* monoclinic AlIn<sub>3</sub>PAs<sub>3</sub> [Pm], at p = 6 GPa: PBE longest center-to-vertex distance in the P coordination polyhedron 2.524 Å, volume change -8.316 %
* GaAl3P2As2 [Pm], -1% biaxial strain in the (001) plane: PBE longest center-to-vertex distance in the P coordination polyhedron 2.392 Å, strain component in the direction normal to (001) 0.596 %
* monoclinic In<sub>5</sub>AlPSb<sub>5</sub> [Cm], -1% uniaxial strain parallel to [100]: LDA longest center-to-vertex distance in the P coordination polyhedron 2.619 Å, mean transverse strain ε<sub>trans</sub> 0.355 %
* orthorhombic GaAlBP<sub>3</sub> [C222<sub>1</sub>]: PBE longest center-to-vertex distance in the P coordination polyhedron 2.031 Å
* orthorhombic TiVP<sub>2</sub> [Imm2], under biaxial strain of +0.8% in the (010) plane: PBE longest center-to-vertex distance in the P coordination polyhedron 2.499 Å, strain component in the direction normal to (010) -0.748 %
* In3P2As [Imm2]: PBE longest center-to-vertex distance in the P coordination polyhedron 2.592 Å
* β-lithium orthophosphate [Pmn2<sub>1</sub>], under biaxial strain of -1.5% in the (100) plane: PBE longest center-to-vertex distance in the P coordination polyhedron 1.559 Å, strain component in the direction normal to (100) 1.195 %
* monoclinic Ag<sub>3</sub>PO<sub>4</sub> (trisilver phosphate) [C2/c], under biaxial strain of +1% in the (010) plane: PBE longest center-to-vertex distance in the P coordination polyhedron 1.569 Å, strain component in the direction normal to (010) -1.318 %
* monoclinic In<sub>4</sub>GaAlP<sub>6</sub> [Pm], +3% uniaxial strain parallel to [100]: PBE longest center-to-vertex distance in the P coordination polyhedron 2.624 Å, mean transverse strain ε<sub>trans</sub> -0.737 %
* orthorhombic TaNbAsP [Imm2], under biaxial strain of +1.5% in the (010) plane: PBEsol longest center-to-vertex distance in the P coordination polyhedron 2.555 Å, strain component in the direction normal to (010) -1.387 %
* orthorhombic CuGaPCl [I2<sub>1</sub>2<sub>1</sub>2<sub>1</sub>], under biaxial strain of -1% in the (001) plane: PBE longest center-to-vertex distance in the P coordination polyhedron 2.298 Å, strain component in the direction normal to (001) 0.555 %
* orthorhombic InAl<sub>2</sub>P<sub>3</sub> [Pmm2]: r2SCAN longest center-to-vertex distance in the P coordination polyhedron 2.541 Å